Calculated properties

Formula	Symmetry	Case	Functional	Result
Chevrel phase PuMo<sub>6</sub>Se<sub>8</sub>	R-3, No. 148	-	PBEsol	electronic DOS in a window of about ±0.4 eV centered on the Fermi energy 0.723 states/eV per atom; spin polarisation in the vicinity of the Fermi level 54.70 %; largest on-site spin moment 4.857 Bohr magnetons
monoclinic LaRh<sub>3</sub>	C2/m, No. 12	Ir-on-Rh substitution (IrRh) (site 3 of 3), 1 of 27 replaced	r2SCAN+D3(BJ)-ATM	electronic DOS in a window of about ±0.4 eV centered on the Fermi energy 0.910 states/eV per atom
orthorhombic La<sub>2</sub>Rh<sub>4</sub>NiAs<sub>3</sub>	C222, No. 21	-	r2SCAN	electronic DOS in a window of about ±0.4 eV centered on the Fermi energy 0.664 states/eV per atom; spin polarisation in the vicinity of the Fermi level -18.41 %; largest on-site spin moment 0.692 Bohr magnetons
La2Pt4Ga3Si	C222	-	WC	electronic DOS in a window of about ±0.4 eV centered on the Fermi energy 0.534 states/eV per atom